DFT results

[r²SCAN+rVV10] short-circuited W(110)/Hf0.5Zr0.5O2(001)/W(110) capacitor with a polar Pca2_1 film, 8 cation planes thick, ordered alloy, bcc W strained to fit the film, abrupt single-domain model, polarization counted from cubic fluorite, with Ti in place of all the outermost cations at its top interface, polarized toward the top interface, at the interface that the polarization points away from (remark: not checked against measurements): number of contacts per unit area between film Zr and electrode W atoms = 13.9 per nm², shortest Zr(film)–W(electrode) distance = 2.95 Å, mean contact distance between the film's zirconium and the electrode's tungsten atoms = 3.42 Å